According to r²SCAN+D4, a neutral vacancy on the cesium sublattice (4-fold site) in ZnCs4As2 in No. 166 (28-atom cell, chemical potentials of the pure elements) has a defect formation enthalpy ΔHf of 1.87 eV.
At the HSE06 hybrid DFT level, neutral antisite tin on the bismuth sublattice in BiSnIn2Au2 in No. 160 (supercell of 24 atoms) shows a near-Fermi-level density of states (DOS, window half-width ≈ 0.4 eV) of 0.330 states/eV per atom.
At the SevenNet-l3i5+D3(BJ) (machine-learned potential) level, neutral antisite germanium on the silicon sublattice in HfGe3Si2N8 in No. 12 (28-atom cell, chemical potentials of the pure elements) shows a defect formation enthalpy ΔHf of 2.34 eV.
According to DFT-LDA, iridium replacing cobalt (site 2 of 2) in Pd5Co3 in No. 123 (8.33% Ir substitution) has a near-Fermi-level density of states (DOS, window half-width ≈ 0.4 eV) of 1.225 states/eV per atom, a spin polarization P close to the Fermi level of -57.04 %, a total spin moment per cell of 27.61 Bohr magnetons and a largest atomic spin magnetic moment of 2.001 Bohr magnetons.